When a Zn atom (neighbours O at 1.89, 1.92, 2.06 and 2.48 Å; nearest metal Ga at 2.90 Å; 3.07 Å from the defect) at an O vacancy (charge +2; the missing O was bonded to 1 Ga and 3 Zn; nearest metals Ga at 2.2 Å, Zn at 2.7 Å, Zn at 2.8 Å, Zn at 2.8 Å and Zn at 3.1 Å) in amorphous Ga-Zn oxide (Ga:Zn = 1:1) is calculated with LAK on r2SCAN geometries (remark: such values missed their lab check; a learned potential made the glass; includes a lasting rearrangement of the glass), the ⁶⁷Zn quadrupole coupling constant (C_Q) is 35.1 MHz and the electric-field-gradient (EFG) asymmetry η is 0.83.
When S interstitial at the 1/2⟨111⟩ edge dislocation in tantalum (Im-3m) (b = 1/2⟨111⟩, ξ ∥ ⟨112⟩, (110) glide plane, defect repeated periodically every 8.0 Å along the line) is calculated with PBEsol, the distance between S and its closest neighboring atom at the core is 2.32 Å, the Löwdin atomic charge of S at the dislocation core is 0.13 e, the distance r from the core center, most stable site is 1.5 Å and the Voronoi excess volume of its most favourable core site before segregation is 4.9 %.
We ran r2SCAN on Zn2SnO4 (P4122) with W on 6.25% of the Sn sites (7.7×10²⁰ cm⁻³) (periodic array of neutral dopants, at the undoped r2SCAN lattice, no spin-orbit coupling) (remark: not checked against measurements; dopant states pin the Fermi level, so the carrier count is an estimate) and found that its net magnetisation per impurity atom is 1.02 μB, its local magnetization on W is 0.77 μB and its magnetic moment μ_NN on the neighbors of W is 0.05 μB.
When an O vacancy with 2 N in place of 2 O beside it near the interface of amorphous Al2O3 on β-Ga2O3(-201) (1.1 Å into the amorphous Al2O3 from interface 1) is calculated with HSE06 (remark: one site in one model; one charge is only metastable; the glass itself may hold the carrier; involves a charge at which two N have bonded as N2 or its anion; the defect moves or rebonds away from this site; includes a wider rearrangement of the stack; this method missed its lab check), the (+4/+2) charge transition level above the VBM of β-Ga2O3 is 0.61 eV and the (+3/+2) charge transition level above the VBM of β-Ga2O3 is 0.32 eV.
When the reaction C2H5* + H* → C2H6(g) (recombinative desorption) at two top atoms that face each other across a trough (Ga-C2H5 and Sb-H) on otherwise clean GaSb(110) (1.58 nm² cell) is calculated with r2SCAN+rVV10 (remark: this method missed its lab check on barriers), the reaction barrier is 0.98 eV and the reverse barrier from the adsorbed products is 1.94 eV.
When a (110)-oriented surface of aluminum phosphide (F-43m) (bulk cleaved between layers separated by 1.94 Å, 19.4 Å slab with Al and P in each outermost layer, after relaxation in the 1×1 cell, P lying 2.12 Å inward of the outermost atom) is calculated with r2SCAN, the vertical shift from the bulk lattice site (positive towards the vacuum) is -0.01 Å, the lateral displacement relative to the bulk-terminated position is 0.02 Å, the Bader effective charge Q is -2.14 e and the minimum P-Al distance is 2.328 Å.
We ran r2SCAN with a full core hole on an O atom (neighbours Zn at 1.91 Å (which has 4 O), Zn at 1.93 Å (4 O), In at 2.15 Å (5 O); 3.14 Å from the defect) at an O vacancy (charge +2; the missing O was bonded to 1 In and 3 Zn; nearest metals Zn at 2.5 Å, In at 2.8 Å, Zn at 2.9 Å, Zn at 3.0 Å and Zn at 3.1 Å) in amorphous indium-zinc oxide (1:2 In:Zn) (1 eV line broadening, absolute energy scale set by the measured peak of ZnO) (remark: not checked against measurements; a learned potential made the glass) and found that its X-ray absorption cross-section σ at O K-edge peak 1 of 4 is 0.86 Mb, its σ_peak (O K-edge, 2nd of 4 peaks) is 0.52 Mb, its oxygen K-edge X-ray absorption cross section at peak 3 of 4 is 0.52 Mb and its σ_abs at the 4th of 4 O K-edge maxima is 0.55 Mb.
We ran transition-state theory with Eckart tunneling on ωB97M-V//ωB97X-D3(BJ) on the gas-phase abstraction In(CH3)3 + O → In(CH2)(CH3)2 + OH (remark: in ωB97M-V at 300 °C it's limited by collisions, so only an upper bound; overstated, as the saddle lies below the reactants; the pair may be trapped as a complex) and found that its log10(k_∞/cm³ molecule⁻¹ s⁻¹) at 100 °C is -9.2, its log10(k_∞/cm³ molecule⁻¹ s⁻¹) at 200 °C is -9.2, its log10(k_∞/cm³ molecule⁻¹ s⁻¹) at 300 °C is -9.2 and its log10(k_∞/cm³ molecule⁻¹ s⁻¹) at 400 °C is -9.1.
When a Zn atom (bonded to 4 O; 3.77 Å from the defect) at an O vacancy (charge 0; the missing O was bonded to 1 Ga and 2 Zn; nearest metals Zn at 1.3 Å, Ga at 1.6 Å, Ga at 2.8 Å, Zn at 2.9 Å and Zn at 3.4 Å) in amorphous In-Ga-Zn oxide (In:Ga:Zn = 1:3:6) is calculated with HSE06 on r2SCAN geometries (remark: such values missed their lab check; a learned potential made the glass; the sign means little, as η is near 1), the ⁶⁷Zn quadrupole coupling constant (C_Q) is -18.3 MHz.
We ran PBEsol on Hf_W at a ⟨100⟩-type edge dislocation in tungsten (Im-3m) (Burgers vector b = ⟨100⟩, ξ = ⟨011⟩, glide on (011), linear defect density of 1 per 8.9 Å) and found that its nearest-neighbor distance of Hf in the bulk is 2.77 Å and its Löwdin partial charge of Hf in bulk material is -0.13 e.
When the reaction ZrI* → Zr* + I* on Si-terminated ZrSi2(021) (axes c < a < b) is calculated with r2SCAN+rVV10//rev-vdW-DF2 (remark: this method puts whole depositions too far uphill), the reaction energy for separately adsorbed reactants and products is 0.44 eV.
When the band of the symmetric stretch of H bonded to Mo and Si (mixed with the antisymmetric stretch of H bonded to Mo and Si; 2 modes per cell) at the reacting site after the step SiH4 → SiH3* + H* on clean Mo(110) surface (1.1 nm² surface cell) is calculated with r2SCAN+rVV10 (remark: the product may have lower forms), the contribution of the assigned motion to the band is 67 %.
We ran RPBE//rev-vdW-DF2 on the reaction Ti(CH3)2Cp2* → Ti(CH3)2(Cp)* + (Cp)* on Si-terminated C54-TiSi2(111) precovered with 7.7 CH3 per nm² (supercell area of 1.82 nm²) (remark: the surface itself rearranges; only an estimate, as no saddle converged; the reactant is unbound in this method, so this means little) and found that its E_TS − E_IS, with the adsorbed reactant as initial state is 3.03 eV.
We ran rev-vdW-DF2//r2SCAN+rVV10 on the reaction Ni* + 2 HCOOH(g) → Ni(HCOO)2(g) + H2(g) at the added Ni atom (originally bonded to 3 Ni) on adatom on Ni(111) (1.30 nm² supercell) (remark: not checked against measurements; another spin state is close in energy) and found that its overall reaction energy, normalised to the number of atoms removed is 0.96 eV.
We ran r2SCAN+rVV10//rev-vdW-DF2 on SiHCl3 adsorbate on Ni/Si-terminated NiSi(111) with a preadsorbed Me-amd density of 1.9 nm⁻² (1.54 nm² cell, Me-amd: N,N'-dimethylacetamidinate) (remark: the same calculation in rev-vdW-DF2 missed its lab check on clean surfaces; the clean surface's cell may differ in width) and found that its change in adsorption energy relative to the clean surface (positive = weaker binding) is -0.21 eV.
We ran optB88-vdW//rev-vdW-DF2 on the reaction HCOOH* → COOH* + H* on Ru(0001) precovered with 1.3 hfac per nm² (1.59 nm² cell, hfac: hexafluoroacetylacetonate) (remark: not checked against measurements; an adsorbed state may be short-lived) and found that its reaction energy for separately adsorbed reactants and products is -0.40 eV.
When the reaction Hf(NMe2)4 → Hf(NMe2)3* + NMe2* (dissociative adsorption) on Pt(111) clean surface (1.07 nm² supercell) is calculated with rev-vdW-DF2//r2SCAN+rVV10 (remark: r2SCAN+rVV10 missed its lab check on barriers; a higher saddle may lie on the way; crowded by its periodic images; its electronic state is in doubt; the saddle covers only a later part of the step; the saddle covers only part of the step), the reverse reaction barrier is 0.06 eV.
We ran r2SCAN+rVV10 on oxygen vacancy near the a-La2O3/a-SiO2 interface (0.3 Å into the amorphous SiO2 from interface 1, total charge 0, reaction: the O vacancy + H2 → 2 H on its cations) (remark: one path at one site in one model; the H2 is bound to the site; not checked against measurements) and found that its ΔE_TS vs. neutral site + H2(g) is 0.31 eV and its final-state energy on the reaction path, measured from the unreacted neutral site and isolated H2 is -0.59 eV.
We ran rev-vdW-DF2 on the reaction Al(N(CH3)2)(hfac)* → Al(hfac)* + N(CH3)2* on Al/Cu-terminated η2-CuAl(001) (axes b < c < a) (hfac: hexafluoroacetylacetonate) (remark: the saddle has no imaginary mode on a rigid slab) and found that its transition-state Al–N bond length for the bond being broken is 3.41 Å, its Bader charge on the adsorbate in the transition state (net) is -2.19 e and its zero-point vibrational energy correction to the forward reaction barrier is -0.08 eV.
We ran HISS on substitutional N on an O site near the amorphous HfO2/amorphous InGa3Zn2O8 interface (at a depth of 1.5 Å in amorphous InGa3Zn2O8 from interface 1, with 2 Ga and 1 Hf nearest neighbors) (remark: one site in one model; the glass itself may hold the carrier; a nearby site is lower; a lower state of another sort isn't counted; includes a wider rearrangement of the stack; not converged with the cell's size; an unsure charge correction; the same calculation in HSE06 missed its lab check) and found that its (+3/+1) charge transition level above the VBM of amorphous InGa3Zn2O8 is 3.36 eV.
We ran DD-PBE0 on HSE06 geometries on the Ta-O pair (Ta_Hf–O_i) in HZO (Pc) (polar orthorhombic phase, Hf and Zr in alternate (001) planes, charge -2, spin 1/2, about C1 symmetry, nucleus: Ta with 8 O at 2.00 to 2.65 Å, part of the defect and with the most spin) and found that its local spin population from Voronoi analysis is 0.671 electrons.
When Ga on Si's site next to Zr on Si's site in alpha-quartz SiO2 (P3221) (net spin 1 μB at charge 0 and 0 μB at charge -1) is calculated with DD-r2SCAN (remark: the pair isn't bound at some charges; from an extrapolated curve; such barriers missed their lab check, and real ones can be far lower), the classical h⁺ capture barrier (CCD curve crossing, q_initial = -1) is 0.62 eV.
We ran LDA on layered hexagonal ZnS doped with 16.7 cat% Ca, held flat (unstressed, disorder represented by a single Zn40Ca8S48 quasirandom cell) (remark: the same calculation in HSE06 missed its lab check) and found that its calculated band gap (counting any defect levels) is 1.3 eV.
We ran PBEsol on Ag interstitial migration in rhombohedral lanthanum aluminate (R-3c) (path: the lowest for long-range travel, charge +1) (remark: not checked against measurements) and found that its diffusion barrier is 1.29 eV.